First-principles data

r²SCAN run on ScVC₂ (No. 194) finished: density = 4.70 g/cm³, energy above competing phases = -26 meV/atom, cohesive energy = 6.63 eV/atom, states at Fermi level = 0.32 per eV per atom